{"compound": "ordered K1.5Rb0.5CdCl2Br2", "space_group": "Amm2, No. 38", "method": "HSEsol", "theoretical band gap [eV]": 3.93}
{"compound": "MnPt2Ni9", "system": "(0001)-oriented film, around 12 Å thick, {111} surface in the parent cubic setting, substitutional Pd on the outermost Ni sites", "method": "HISS", "theoretical band gap [eV]": 0.00}
{"compound": "RhGaO4", "space_group": "I41md, No. 109", "system": "(100) facet, film thickness 9.5 Å", "method": "HISS", "theoretical band gap [eV]": 0.00}
{"compound": "ZrCoSi", "space_group": "P4/nmm, No. 129", "system": "(100) facet, film thickness 9.3 Å", "method": "PBEsol+DMFT", "theoretical band gap [eV]": 0.00}
{"compound": "K2NaZnF6", "system": "(110)-oriented film, roughly 9 Å in thickness, outermost F sites occupied by Br", "method": "HSE03", "theoretical band gap [eV]": 0.00}
{"compound": "In3AlGa3P2As5", "space_group": "Cm, No. 8", "method": "r2SCAN+D3(BJ)-ATM", "theoretical band gap [eV]": 1.00}
{"compound": "ordered W0.5Mo0.5Si", "space_group": "P4mm, No. 99", "system": "(110) facet, film thickness 8.9 Å", "method": "HSE06 hybrid DFT", "theoretical band gap [eV]": 0.00}
{"compound": "LiMoOsAl", "space_group": "F-43m", "system": "(110) surface, 6.4 Å film", "method": "HSE06 hybrid DFT", "theoretical band gap [eV]": 0.00}
{"compound": "ZrTi2Nb3Ni9", "space_group": "P1, No. 1", "method": "HSE06 hybrid DFT", "theoretical band gap [eV]": 0.00}
{"compound": "MgZr3Rh4", "space_group": "R-3m, No. 166", "system": "(11-20) facet, film thickness 11.4 Å", "method": "HSE06 hybrid DFT", "theoretical band gap [eV]": 0.00}
{"compound": "In2Se", "space_group": "P63/mmc, No. 194", "method": "HSE06 hybrid DFT", "theoretical band gap [eV]": 0.00}
{"compound": "HfNiSi", "space_group": "R-3m, No. 166", "system": "(10-11) facet, film thickness 7.0 Å", "method": "HSE06 hybrid DFT", "theoretical band gap [eV]": 0.00}
{"compound": "Y4NbN5", "space_group": "I4, No. 79", "system": "(100) facet, film thickness 11.2 Å", "method": "r2SCAN+SOC", "theoretical band gap [eV]": 0.00}
{"compound": "Ta7Mo", "space_group": "I4/mmm, No. 139", "system": "(100) facet, film thickness 9.2 Å", "method": "HSE06 hybrid DFT", "theoretical band gap [eV]": 0.00}
{"compound": "Ti2PdN", "space_group": "R-3m, No. 166", "system": "(11-20) facet, film thickness 7.3 Å", "method": "r2SCAN+D3(BJ)", "theoretical band gap [eV]": 0.00}
{"compound": "La3AuGa3Ge2", "space_group": "P-62m, No. 189", "system": "(10-10) facet, film thickness 6.3 Å", "method": "HSE06 hybrid DFT", "theoretical band gap [eV]": 0.00}